Calculated properties

With r²SCAN, we obtain for Rh2AgZn9 intermetallic (P4/mmm) a states at the Fermi level per eV per atom of its element (Rh 4d) of 0.48, a states at the Fermi level per eV per atom of its element (Ag 4d) of 0.029 and a states at the Fermi level per eV per atom of its element (Zn 3d) of 0.008.
Calculations on Zr4FeCoAs2 (Pm) with r²SCAN yield a states at the Fermi level per eV per atom of its element (Zr 4d) of 0.63, a states at the Fermi level per eV per atom of its element (Fe 3d) of 0.53, a states at the Fermi level per eV per atom of its element (Co 3d) of 0.59, a states at the Fermi level per eV per atom of its element (As 4s) of 0.014 and a states at the Fermi level per eV per atom of its element (As 4p) of 0.097.
Calculations on Y2Pd2Al intermetallic (Immm) with r²SCAN yield a states at the Fermi level per eV per atom of its element (Y 4d) of 0.67, a states at the Fermi level per eV per atom of its element (Pd 4d) of 0.19 and a states at the Fermi level per eV per atom of its element (Al 3p) of 0.73.
With r²SCAN, we obtain for Mg3TiRh4 intermetallic (R-3m) a states at the Fermi level per eV per atom of its element (Ti 3d) of 0.44 and a states at the Fermi level per eV per atom of its element (Rh 4d) of 0.42.
Calculations on Heusler LuPd2In with r²SCAN yield a states at the Fermi level per eV per atom of its element (Lu 5d) of 0.54, a states at the Fermi level per eV per atom of its element (Lu 4f) of 0.001, a states at the Fermi level per eV per atom of its element (Pd 4d) of 0.21, a states at the Fermi level per eV per atom of its element (In 5s) of 0.047 and a states at the Fermi level per eV per atom of its element (In 5p) of 0.53.
With r²SCAN, we obtain for Zr2Pd2Al intermetallic (P4/mbm) a states at the Fermi level per eV per atom of its element (Zr 4d) of 0.80, a states at the Fermi level per eV per atom of its element (Pd 4d) of 0.15 and a states at the Fermi level per eV per atom of its element (Al 3p) of 0.40.
Calculations on Sc2FeIr9 (P4/mmm) with r²SCAN yield a states at the Fermi level per eV per atom of its element (Sc 3d) of 0.38, a states at the Fermi level per eV per atom of its element (Fe 3d) of 0.58 and a states at the Fermi level per eV per atom of its element (Ir 5d) of 0.83.
With r²SCAN, we obtain for Y3ZrPd12 intermetallic (P4/mmm) a states at the Fermi level per eV per atom of its element (Y 4d) of 0.31, a states at the Fermi level per eV per atom of its element (Zr 4d) of 0.42 and a states at the Fermi level per eV per atom of its element (Pd 4d) of 0.078.
With r²SCAN, we obtain for TiMo2Sn (Ama2) a states at the Fermi level per eV per atom of its element (Ti 3d) of 0.54, a states at the Fermi level per eV per atom of its element (Mo 4d) of 0.41, a states at the Fermi level per eV per atom of its element (Sn 5s) of 0.013 and a states at the Fermi level per eV per atom of its element (Sn 5p) of 0.10.
Calculations on TiNiZn2 intermetallic (F-43m) with r²SCAN yield a states at the Fermi level per eV per atom of its element (Ti 3d) of 1.04, a states at the Fermi level per eV per atom of its element (Ni 3d) of 0.33 and a states at the Fermi level per eV per atom of its element (Zn 3d) of 0.015.
Calculations on La2Au5Zn5 intermetallic (Pmmm) with r²SCAN yield a states at the Fermi level per eV per atom of its element (La 5d) of 1.34, a states at the Fermi level per eV per atom of its element (La 4f) of 0.13, a states at the Fermi level per eV per atom of its element (Au 5d) of 0.091 and a states at the Fermi level per eV per atom of its element (Zn 3d) of 0.008.
Calculations on the cobalt gallium germanide Co3Ga3Ge (R-3m) with r²SCAN yield a states at the Fermi level per eV per atom of its element (Co 3d) of 0.59, a states at the Fermi level per eV per atom of its element (Ga 4s) of 0.023, a states at the Fermi level per eV per atom of its element (Ga 4p) of 0.19, a states at the Fermi level per eV per atom of its element (Ge 4s) of 0.027 and a states at the Fermi level per eV per atom of its element (Ge 4p) of 0.23.
Calculations on Fe2Pt6Au (C2/m) with r²SCAN yield a states at the Fermi level per eV per atom of its element (Fe 3d) of 0.76, a states at the Fermi level per eV per atom of its element (Pt 5d) of 0.60 and a states at the Fermi level per eV per atom of its element (Au 5d) of 0.16.
Calculations on La2PtAu2 intermetallic (C2/m) with r²SCAN yield a states at the Fermi level per eV per atom of its element (La 5d) of 0.80, a states at the Fermi level per eV per atom of its element (La 4f) of 0.080, a states at the Fermi level per eV per atom of its element (Pt 5d) of 0.11 and a states at the Fermi level per eV per atom of its element (Au 5d) of 0.048.
With r2SCAN+U+rVV10, we obtain for the rubidium sodium manganese bromide Rb2NaMnBr6 (Fm-3m) a states at the Fermi level per eV per atom of its element (Mn 3d) of 0.94 and a states at the Fermi level per eV per atom of its element (Br 4p) of 0.55.
With r²SCAN, we obtain for TaMnB (P-62m) a states at the Fermi level per eV per atom of its element (Ta 5d) of 0.20, a states at the Fermi level per eV per atom of its element (Mn 3d) of 0.74 and a states at the Fermi level per eV per atom of its element (B 2p) of 0.072.
Calculations on AgZr6N4 (Cmcm) with r²SCAN yield a states at the Fermi level per eV per atom of its element (Ag 4d) of 0.094, a states at the Fermi level per eV per atom of its element (Zr 4d) of 0.56 and a states at the Fermi level per eV per atom of its element (N 2p) of 0.10.
Calculations on Y3Mg3Ir2Ga intermetallic (P-62m) with r²SCAN yield a states at the Fermi level per eV per atom of its element (Y 4d) of 0.64, a states at the Fermi level per eV per atom of its element (Ir 5d) of 0.25, a states at the Fermi level per eV per atom of its element (Ga 4s) of 0.014 and a states at the Fermi level per eV per atom of its element (Ga 4p) of 0.83.
With r²SCAN, we obtain for the ytterbium magnesium silicide Yb2MgSi2 (P4/mbm) a states at the Fermi level per eV per atom of its element (Yb 5d) of 0.63, a states at the Fermi level per eV per atom of its element (Yb 4f) of 2.63 and a states at the Fermi level per eV per atom of its element (Si 3p) of 0.28.
Calculations on Y4AsS2 (C2/m) with r²SCAN yield a states at the Fermi level per eV per atom of its element (Y 4d) of 0.64, a states at the Fermi level per eV per atom of its element (As 4s) of 0.002, a states at the Fermi level per eV per atom of its element (As 4p) of 0.12 and a states at the Fermi level per eV per atom of its element (S 3p) of 0.050.
Calculations on Au8In2Ge (Immm) with r²SCAN yield a states at the Fermi level per eV per atom of its element (Au 5d) of 0.10, a states at the Fermi level per eV per atom of its element (In 5s) of 0.13, a states at the Fermi level per eV per atom of its element (In 5p) of 0.36, a states at the Fermi level per eV per atom of its element (Ge 4s) of 0.095 and a states at the Fermi level per eV per atom of its element (Ge 4p) of 0.59.
Calculations on Y(CO3)2 (I-42d) with r²SCAN yield a states at the Fermi level per eV per atom of its element (Y 4d) of 0.15, a states at the Fermi level per eV per atom of its element (C 2p) of 0.006 and a states at the Fermi level per eV per atom of its element (O 2p) of 0.97.
Calculations on TaV6Mo5 intermetallic (Cmmm) with r²SCAN yield a states at the Fermi level per eV per atom of its element (Ta 5d) of 0.89, a states at the Fermi level per eV per atom of its element (V 3d) of 0.91 and a states at the Fermi level per eV per atom of its element (Mo 4d) of 0.58.
With r²SCAN, we obtain for the yttrium iridium silicide Y2IrSi2 (P4/mbm) a states at the Fermi level per eV per atom of its element (Y 4d) of 0.75, a states at the Fermi level per eV per atom of its element (Ir 5d) of 0.36 and a states at the Fermi level per eV per atom of its element (Si 3p) of 0.13.